* amorphous Si3N4 with 4.3 NH2 and 4.3 NH per nm², (1,3-cyclohexadiene)(p-cymene)ruthenium adsorbed on a full inhibitor layer of acetylacetone (enol) (bound by Hacac + NH2* → C5H7O2* + NH3; 3.4 per nm²), less one molecule per cell,, 1.16 nm² cell: transition-state theory on rev-vdW-DF2//r2SCAN+rVV10 (remark: not checked against measurements; crowded by its periodic images; one patch of a glass that a learned potential made; the slab has a lower form; with estimated vibrations) Arrhenius E_a for molecular desorption at 250 °C 0.63 eV, log10 k_des (k_des in s⁻¹) for desorption of the intact molecule at 150 °C 11.4, log10 k_des (k_des in s⁻¹) for desorption of the intact molecule at 250 °C 12.9
* bare Ru(0001), H2O adsorbed on a full inhibitor layer of butylphosphonic acid (bound by BuPO3H2 → PC4H10O3* + ½ H2; 5.7 per nm²), 1.57 nm² cell: transition-state theory on optB88-vdW//r2SCAN+rVV10 (remark: r2SCAN+rVV10 missed its lab check on layers' densities and losses; includes a rearrangement of the surface) Arrhenius E_a for molecular desorption at 250 °C 0.50 eV, log10 k_des (k_des in s⁻¹) for desorption of the intact molecule at 150 °C 11.7, log10 k_des (k_des in s⁻¹) for desorption of the intact molecule at 250 °C 12.9
* amorphous Al2O3 with 7.2 OH per nm², (dimethylamino)dimethyl(octyl)silane adsorbed, 2.22 nm² cell: transition-state theory on r2SCAN+rVV10 (remark: not checked against measurements; crowded by its periodic images; one patch of a glass that a learned potential made; the slab has a lower form) Arrhenius E_a for molecular desorption at 250 °C 1.60 eV, log10 of the pre-exponential factor for molecular desorption in s⁻¹ at 250 °C 22.6, log10 k_des (k_des in s⁻¹) for desorption of the intact molecule at 150 °C 3.5, log10 k_des (k_des in s⁻¹) for desorption of the intact molecule at 250 °C 7.2, log10 k_des (k_des in s⁻¹) for desorption of the intact molecule at 350 °C 9.7, log10 k_des (k_des in s⁻¹) for desorption of the intact molecule at 450 °C 11.4
* a-SiO2 (4.1 OH/nm²), bis(2,4-dimethylpentadienyl)ruthenium adsorbed on a full inhibitor layer of bis(dimethylamino)dimethylsilane (bound by SiMe2(NMe2)2 + H* → SiC4H12N* + C2H7N; 2.1 per nm²), less one molecule per cell,, simulation cell cross-section 1.45 nm²: transition-state theory on HSE06-D3(BJ)//r2SCAN+rVV10 (remark: not checked against measurements; one patch of a glass that a learned potential made; the reference layer relaxed to a lower form; the slab has a lower form; with estimated vibrations) Arrhenius E_a for molecular desorption at 250 °C 0.75 eV, log10 k_des (k_des in s⁻¹) for desorption of the intact molecule at 150 °C 10.0, log10 k_des (k_des in s⁻¹) for desorption of the intact molecule at 250 °C 11.8, log10 k_des (k_des in s⁻¹) for desorption of the intact molecule at 350 °C 12.9
* TiN(111) terminated by a full O overlayer where the next N plane would sit, with one H per three O, butanethiol adsorbed, simulation cell cross-section 0.93 nm²: transition-state theory on r2SCAN+rVV10 (remark: not checked against measurements) Arrhenius E_a for molecular desorption at 250 °C 0.76 eV, log10 of the pre-exponential factor for molecular desorption in s⁻¹ at 250 °C 17.6, log10 k_des (k_des in s⁻¹) for desorption of the intact molecule at 150 °C 8.6, log10 k_des (k_des in s⁻¹) for desorption of the intact molecule at 250 °C 10.3, log10 k_des (k_des in s⁻¹) for desorption of the intact molecule at 350 °C 11.5, log10 k_des (k_des in s⁻¹) for desorption of the intact molecule at 450 °C 12.3
* 4H-SiC(0001) slab with every top-layer silicon atom terminated by one OH group, MoOCl4 adsorbed, simulation cell cross-section 0.98 nm²: transition-state theory on optB88-vdW//r2SCAN+rVV10 (remark: not checked against measurements; an electron probably moves on adsorption; on the hexagonally stacked one of this polytype's two terraces) Arrhenius E_a for molecular desorption at 250 °C 0.58 eV, log10 k_des (k_des in s⁻¹) for desorption of the intact molecule at 150 °C 9.8, log10 k_des (k_des in s⁻¹) for desorption of the intact molecule at 250 °C 11.1, log10 k_des (k_des in s⁻¹) for desorption of the intact molecule at 350 °C 12.0, log10 k_des (k_des in s⁻¹) for desorption of the intact molecule at 450 °C 12.6
* amorphous HfO2 with 6.7 OH per nm², HfCl4 adsorbed on a full inhibitor layer of butanethiol (bound by BuSH + OH* → C4H9S* + H2O; 3.3 per nm²), 1.19 nm² cell: transition-state theory on optB88-vdW//r2SCAN+rVV10 (remark: not checked against measurements; one patch of a glass that a learned potential made; with estimated vibrations) Arrhenius E_a for molecular desorption at 250 °C 1.48 eV, log10 k_des (k_des in s⁻¹) for desorption of the intact molecule at 150 °C 0.5, log10 k_des (k_des in s⁻¹) for desorption of the intact molecule at 250 °C 3.9, log10 k_des (k_des in s⁻¹) for desorption of the intact molecule at 350 °C 6.2
* bare Mo(110), bis(ethylbenzene)molybdenum adsorbed on a full inhibitor layer of aniline (bound by aniline → C6H6N* + ½ H2; 2.6 per nm²), less one molecule per cell,, 1.54 nm² cell: transition-state theory on optB88-vdW//r2SCAN+rVV10 (remark: not checked against measurements; a structure isn't fully relaxed; with estimated vibrations) Arrhenius E_a for molecular desorption at 250 °C 1.54 eV, log10 k_des (k_des in s⁻¹) for desorption of the intact molecule at 150 °C 0.6, log10 k_des (k_des in s⁻¹) for desorption of the intact molecule at 250 °C 4.2, log10 k_des (k_des in s⁻¹) for desorption of the intact molecule at 350 °C 6.6
* hydroxylated m-ZrO2(-111), bridging OH coverage 4.5 nm⁻², MoCl5 adsorbed on a full inhibitor layer of butanethiol (bound by BuSH + OH* → C4H9S* + H2O; 3.0 per nm²), simulation cell cross-section 1.33 nm²: transition-state theory on optB88-vdW//r2SCAN+rVV10 (remark: not checked against measurements; with estimated vibrations) Arrhenius E_a for molecular desorption at 400 °C 2.27 eV, log10 k_des (k_des in s⁻¹) for desorption of the intact molecule at 250 °C -4.1, log10 k_des (k_des in s⁻¹) for desorption of the intact molecule at 400 °C 0.8, log10 k_des (k_des in s⁻¹) for desorption of the intact molecule at 550 °C 3.9
* clean Cu(111) surface, isopropoxodimethylaluminium adsorbed on a full inhibitor layer of acetic acid (bound by AcOH → C2H3O2* + ½ H2; 6.7 per nm²), simulation cell cross-section 1.48 nm²: transition-state theory on r2SCAN+rVV10 (remark: not checked against measurements; the inhibitors move aside, over an unknown barrier; with estimated vibrations) Arrhenius E_a for molecular desorption at 250 °C 0.78 eV, log10 of the pre-exponential factor for molecular desorption in s⁻¹ at 250 °C 18.8, log10 k_des (k_des in s⁻¹) for desorption of the intact molecule at 150 °C 9.5, log10 k_des (k_des in s⁻¹) for desorption of the intact molecule at 250 °C 11.3, log10 k_des (k_des in s⁻¹) for desorption of the intact molecule at 350 °C 12.5
* clean W(110) surface, bis(cyclopentadienyl)dimethylhafnium adsorbed on a full inhibitor layer of trimethoxy(propyl)silane (bound by Si(nPr)(OMe)3 → SiC5H13O2* + CH2O* + ½ H2; 2.0 per nm²), simulation cell cross-section 1.48 nm²: transition-state theory on optB88-vdW//r2SCAN+rVV10 (remark: not checked against measurements; with estimated vibrations) Arrhenius E_a for molecular desorption at 250 °C 0.91 eV, log10 k_des (k_des in s⁻¹) for desorption of the intact molecule at 150 °C 6.9, log10 k_des (k_des in s⁻¹) for desorption of the intact molecule at 250 °C 9.0, log10 k_des (k_des in s⁻¹) for desorption of the intact molecule at 350 °C 10.4
* amorphous Ta2O5 with 4.7 OH per nm², HfCl4 adsorbed on a full inhibitor layer of butanethiol (bound by BuSH + OH* → C4H9S* + H2O; 3.1 per nm²), less one molecule per cell,, 1.27 nm² cell: transition-state theory on HSE06-D3(BJ)//r2SCAN+rVV10 (remark: not checked against measurements; one patch of a glass that a learned potential made; the slab has a lower form; with estimated vibrations) Arrhenius E_a for molecular desorption at 250 °C 2.04 eV, log10 k_des (k_des in s⁻¹) for desorption of the intact molecule at 150 °C -7.0, log10 k_des (k_des in s⁻¹) for desorption of the intact molecule at 250 °C -2.3, log10 k_des (k_des in s⁻¹) for desorption of the intact molecule at 350 °C 0.8